DFT results

Compound	Space group	Case	Theory	Remark	Result
one Sc atom on a free-standing octahedral (1T) HfS2 monolayer missing one S atom from the upper face and a nearest S atom from the lower face	-	at the transition state for passing through	r2SCAN+rVV10	the spin state depends on the k-mesh	Sc magnetic moment (Hirshfeld) 0.17 μ_B; total spin moment of the cell 1 μ_B
a-InGaO (In:Ga = 1:2)	-	In atom (neighbours O at 2.05, 2.06, 2.10, 2.18 and 2.27 Å; nearest metal Ga at 3.25 Å; 2.58 Å from the defect) at interstitial H (charge +1; as a hydroxyl; nearest metals Ga at 2.4 Å, In at 2.6 Å, Ga at 3.1 Å, Ga at 3.2 Å and In at 3.2 Å)	HSE06 ΔSCF on r2SCAN geometries	not checked against measurements; a learned potential made the glass; includes a lasting rearrangement of the glass; without the cell's charged background, about 0.2 eV higher per unit of positive charge	In 3d core-level binding energy shift relative to the In average in the defect-free film 0.32 eV
wurtzite Zn0.67Mg0.33O with Sc on 8.33% of the cation sites and compensating vacancies on 4.17% of the cation sites	-	stress-free, one quasi-random Zn26Mg16Sc4O48 cell	DFT (PBEsol)	not checked against measurements	longitudinal sound velocity v33^D 5.92 km s⁻¹
a-InGaZnO4 (cooling rate 3 K/ps)	-	O atom (bonded to 2 Ga and 2 Zn at 1.84 to 2.14 Å), defect-free, quenched sample 6	r2SCAN meta-GGA	such values missed their lab check; a learned potential made the glass; the sign means little, as η is near 1	C_Q (e²qQ/h) of ¹⁷O -1.88 MHz; electric-field-gradient (EFG) asymmetry η 0.94
Br/NiSi(010) (coverage 14.2 atoms nm⁻², clean starting surface, Pnma cell with b shortest)	-	1.13 nm² cell	r2SCAN+rVV10	a rebuilt layer, which a real surface needn't reach; from a provisional projection; the starting surface has a lower form	post-modification mean ICOHP of intact back-bonds to Ni and Si at surface Si sites with 1 added Br -2.08 eV
β-Si3N4(0001) with 6.0 NH2 and 6.0 NH per nm²	-	band of the antisymmetric Si-N stretch of NH2 bonded to two Si (mixed with the bend of NH bonded to two Si; 2 modes per cell) at the reacting site after the step N-MoF5* + N2H4 → N-MoF4(NHNH2)* + HF (earlier: MoF6 binds at N-H and loses F as HF; one surface proton had also moved), 1.5 nm² cell	DFT (PBEsol)	the product may have lower forms	mean length of the bonds involved in the stretch 1.821 Å
near-interface N vacancy complexed with 2 H atoms at Al2O3/GaN(0001)	-	0.9 Å into the GaN from interface 2, the N face, (000-1), of GaN against Al2O3	HISS	one site in one model; a metastable level in HSE06; the same calculation in HSE06 missed its lab check	energy of the +3/+2 transition level relative to the valence-band edge of GaN 2.95 eV; energy of the +2/+1 transition level relative to the valence-band edge of GaN 2.59 eV; energy of the +1/0 transition level relative to the valence-band edge of GaN 4.03 eV; energy of the 0/-1 transition level relative to the valence-band edge of GaN 3.61 eV
V_O carrying 2 extra H atoms near the SiO2 interface with the polar faces of GaN	-	2.5 Å into the amorphous SiO2 from interface 1, the Ga face, (0001), of GaN against SiO2	TASK	one site in one model; the passivant doesn't stay bonded at the defect; the defect moves or rebonds away from this site; the same calculation in HSE06 missed its lab check	energy of the +4/+2 transition level relative to the valence-band edge of GaN 0.60 eV
hydroxylated m-HfO2(-111) with 2.3 terminal and 2.3 bridging OH groups per nm²	-	band of the antisymmetric Hf-O stretch of O bonded to three Hf and Mo (mixed with the antisymmetric Mo-F stretch of F bonded to Hf and Mo; the lower in wavenumber of 2 such; one mode per cell) at the reacting site after the step O-H* + MoF6 → O-MoF5* + HF, 1.3 nm² cell	rev-vdW-DF2	other bonds also changed, which the equation doesn't show; the product may have lower forms	mean length of the bonds involved in the stretch 2.482 Å
4H-CSi	No. 186	Ta_Si, 4H polytype, charge 0, spin 1/2, on the quasi-cubic site of Si, about C1 symmetry, nucleus: Si with 4 C at 1.86 to 1.91 Å, 3.04 Å from the atom with the most spin	HSE06 hybrid DFT	not fully relaxed	Voronoi atomic spin population ρ 0.019 electrons; s-projected spin magnetization within the atom's PAW sphere 0.008 electrons; local p-channel spin population (PAW-sphere projection) 0.004 electrons; Nd↑ − Nd↓ in the atom's PAW sphere 0.004 electrons
reaction of SiHCl3 with HBr to form SiBrCl3 and H2 in the gas phase	-	-	r2SCAN-D4//ωB97X-D3(BJ)	the same calculation in ωB97M-V missed its lab check on activation energies	enthalpy barrier at 298 K with respect to the free reactants on the singlet potential energy surface 153.2 kJ mol⁻¹
HfSiO4	I41/amd	Y on Hf's site next to a vacancy of O, charge +1, atom: O with 2 Si at 1.65 to 1.76 Å and 1 Hf at 2.29 Å, 4.2 Å from the defect	r2SCAN meta-GGA	-	ground-state partial charge on oxygen from Bader analysis -1.61 e; Bader charge difference Δq of O (defective minus pristine crystal) -0.13 e
reaction Ru(Me-amd)2(CO)2(g) + Al(C2H5)3(g) → RuAl(s) + 5 C2H4(g) + 4 HCN(g) + 2 CO(g) + 9/2 H2(g)	-	Me-amd: N,N'-dimethylacetamidinate	optB88-vdW//rev-vdW-DF2	this method missed its lab check, putting depositions too far uphill	reaction energy without zero-point or thermal corrections 11.05 eV; reaction free energy at 200 °C with each gas at 1 bar 0.40 eV; reaction free energy at 300 °C with each gas at 1 bar -1.47 eV; reaction free energy at 400 °C with each gas at 1 bar -3.34 eV
a-InGaO (In:Ga = 1:1)	-	Ga atom (bonded to 5 O; 3.86 Å from the defect) at an O vacancy holding one H (charge +1; as H on metal; the missing O was bonded to 1 In and 2 Ga; nearest metals Ga at 1.9 Å, Ga at 1.9 Å, In at 2.4 Å, In at 3.4 Å and Ga at 3.5 Å)	LAK on r2SCAN geometries	such values missed their lab check; a learned potential made the glass	⁷¹Ga QCC (C_Q) -11.0 MHz
pyridine adsorbed on fluorinated α-Al2O3(0001), with 5.1 terminal F and 5.1 bridging F per nm²	-	coverage 0.73 per nm², intact	r2SCAN+rVV10	a bond of the surface opens	deformation energy of the surface 1.65 eV; adsorbate strain energy (distortion/interaction analysis) 0.04 eV; interaction energy between the distorted adsorbate and distorted surface -3.63 eV; nonlocal dispersion component of E_ads -0.38 eV
SiH4* → SiH3* + H* on Br-precovered, Si-terminated TaSi2(10-12) (7.9 Br/nm²)	-	1.53 nm² cell	r2SCAN+rVV10//rev-vdW-DF2	the same calculation in rev-vdW-DF2 missed its lab check on clean surfaces' barriers; the surface itself rearranges; it may split as it lands; the layer has a lower arrangement that the search missed; the layer rearranges into a higher form than its reference, and a lower one may exist; may include a further rebuilding of the surface; getting through the layer probably has a higher barrier	activation energy (Ea) relative to the adsorbed reactant state 1.23 eV